Calculated properties

Pt8Ti [I4/mmm, #139]
functional: r²SCAN+rVV10
density: 19.81 g/cm³
energy above competing phases: -39 meV/atom
cohesive energy: 6.48 eV/atom
states at Fermi level: 0.96 per eV per atom

Bi2Tl3Rb3 [Cmcm, #63], (010)-oriented surface
functional: r²SCAN
remark: on (010), next to Tl
energy of H2's fragments side by side in r2SCAN: 0.56 eV

CdZnSi2P4 [I-4], Na on Cd's site
functional: r²SCAN, against HSE06's band edges
defect's donor level, below the conduction-band bottom: 1.64 eV
defect's acceptor level, above the valence-band top: 0.49 eV
defect's deepest level, from the nearer band edge: 0.49 eV

Ba3Nb2O8 [R-3], no spin
functional: r²SCAN
density: 5.31 g/cm³
cohesive energy: 6.37 eV/atom

Hg2CdZnS4 [I-42m]
functional: r²SCAN
volume: 24.0 Å³/atom

Mo3Li2S4 [P1, #1]
functional: r²SCAN+rVV10
magnetic moment: 0.00 μB/atom

RbPrCdTe3 [Cmcm]
functional: HSE06
remark: 4f levels left out
calculated band gap: 2.11 eV

GaAg2Ca [Pnma, #62], (001)-oriented surface
functional: r²SCAN
surface energy: 0.91 J/m2

AuSiP [R3m], (01-12) surface
functional: r²SCAN
remark: may be polar
surface energy: 1.06 J/m2

wurtzite-stannite CdCu2GeS4 [Pmn2_1, #31]
functional: r²SCAN
electronic permittivity by r2SCAN: 7.79

TiZr2N2 [C2/m, #12], neutral N vacancy (VN)
functional: r²SCAN
change of the net moment by a vacancy: 0.00 μB

ZnLi2Se2 [P3m1, #156]
functional: G0W0 with spin-orbit coupling
calculated band gap: 2.99 eV

Nb4HfC4 [I4/m, #87]
functional: r²SCAN
volume: 12.7 Å³/atom

β-MoZnO4, Al at the Zn position (AlZn)
functional: the study of a defect in HSE06 (with r²SCAN's lattice and size correction)
defect's deepest level by HSE06, from the nearer band edge: 0.37 eV
Al's donor level below the conduction-band bottom, by HSE06: 0.37 eV

PdMoTi2 [P4/mmm, #123]
functional: r²SCAN+rVV10
bulk modulus: 178 GPa

Al31WO48 [R3]
functional: r²SCAN
formation energy: -3.22 eV/atom

V8Cr [I4/mmm], (101) surface
functional: r²SCAN
surface energy: 2.61 J/m2

Ni6Y12Te [Im-3, #204]
functional: r²SCAN
volume: 24.6 Å³/atom

ZrMg2O4 [P4_122, #91]
functional: HSE06
volume: 11.8 Å³/atom

Ti2TaMo2 [I4/mmm], (110) surface
functional: r²SCAN
remark: on (110), with the saddle 0.72 eV below the gas
barrier to splitting gaseous H2O in r2SCAN: 0.00 eV

SnBa4S5 [R-3m, #166], (0001)-oriented surface
functional: r²SCAN+rVV10
remark: the crystal distorts in a learned potential
semilocal ionisation energy: 5.10 eV
semilocal electron affinity: 3.50 eV

ZrZn11 [I41/amd], (100) surface
functional: RPBE
remark: relaxed again to a volume 8% larger than its try's
adsorption energy of O by RPBE: -0.33 eV
adsorption energy of CO by RPBE: -0.78 eV
adsorption energy of O less that of CO by RPBE: 0.45 eV

CuRh2Mg3 [P-3m1, #164]
functional: r²SCAN+rVV10
density: 6.51 g/cm³
energy above competing phases: -8 meV/atom
cohesive energy: 3.91 eV/atom
states at Fermi level: 0.17 per eV per atom

BiAuO2 [P21/m]
functional: r²SCAN
density: 10.37 g/cm³
energy above competing phases: 49 meV/atom
cohesive energy: 3.66 eV/atom